Si at the Rh(111)/bcc Ta(110) coincidence interface (Γ = 1/0.75 atoms/nm², 6:5 interface supercell, twisted by 19.5°, Ta lattice strained -0.4% and -2.4%) was studied in r2SCAN meta-GGA (remark: not checked against measurements; an idealized interface, with no sites tried inside the Ta), where its lowest segregation energy, referenced to a substitutional site in bulk Rh (negative values favour segregation) equals -0.07 eV. Within GGA-PBEsol, Ru at the Rh(111)/α-quartz SiO2(0001) coincidence interface with O-terminated SiO2 (interfacial solute density of one atom per 0.81 nm², 13:4 surface cells in coincidence at 13.9°, SiO2 side strained by -1.5% and -1.5%) (remark: not checked against measurements; an idealized interface, with no sites tried inside the SiO2) is found to have a lowest segregation energy, referenced to a substitutional site in bulk Rh (negative values favour segregation) of -0.21 eV. Within RPBE, ruthenium impurity at the CSL Σ5 (310)[001] symmetric tilt boundary in fcc rhodium (0.91 nm² per solute atom) (remark: the same calculation in r2SCAN missed its lab check) is found to have a lowest segregation energy, referenced to a substitutional site in bulk Rh (negative values favour segregation) of -0.08 eV. Si at the coincidence interface of Rh(111) with N-terminated TiN(111) (one solute atom per 1.00 nm², matched at 16:13 surface cells, rotated by 13.9°, TiN strained by -0.4% and -0.4%) was studied in GGA-PBEsol (remark: not checked against measurements; an idealized interface, with no sites tried inside the TiN), where its lowest segregation energy, referenced to a substitutional site in bulk Rh (negative values favour segregation) equals -0.20 eV. Within r2SCAN meta-GGA, Si at the coincidence interface of Rh(111) with N-terminated WC-type TaN(0001) (substituting for Rh 1.4 Å from the interface plane, one solute atom per 1.00 nm², matched at 16:13 surface cells, rotated by 13.9°, TaN strained by 1.5% and 1.5%) (remark: not checked against measurements; an idealized interface, with no sites tried inside the TaN) is found to have an E_seg relative to a substitutional site in bulk Rh (negative if bound) of -0.10 eV. Within GGA-PBEsol, molybdenum at the coincidence-lattice interface of rhodium (111) with the (0001) face of β-phase Si3N4 (interfacial solute density of one atom per 1.56 nm², 25:3 surface cells in coincidence at 30°, Si3N4 side strained by 2% and 2%) (remark: not checked against measurements; an idealized interface, with no sites tried inside the Si3N4) is found to have a lowest segregation energy, referenced to a substitutional site in bulk Rh (negative values favour segregation) of -0.23 eV.